First-principles data

Ba3Lu2Mg2Zn3O11 (F-43m); r2SCAN meta-GGA; formation energy per atom -2.74 eV per atom